When an O atom (bonded to 1 In, 1 Ga and 1 Zn; 3.10 Å from the defect) at an O vacancy (charge 0; the missing O was bonded to 1 Ga and 2 Zn; nearest metals Ga at 1.5 Å, Zn at 1.6 Å, Zn at 1.7 Å, Zn at 3.2 Å and Ga at 3.3 Å) in amorphous oxide with a metal composition of In:Ga:Zn = 1:1:2 is calculated with r²SCAN (remark: such values missed their lab check; a learned potential made the glass), the nuclear quadrupole coupling constant C_Q of ¹⁷O is 4.82 MHz and the EFG tensor asymmetry is 0.59.